Simulation summary

Sn₃Pt₂ (space group #194) | r²SCAN | reflectance (450 nm): 64 % | reflectance (550 nm): 58 % | reflectance (633 nm): 57 % | reflectance (650 nm): 58 %
Bi₂Ca₂BaO₇ (space group #139) | r²SCAN | wavelength (dip in reflectance): 710 nm | reflectance (dip in reflectance): 3 %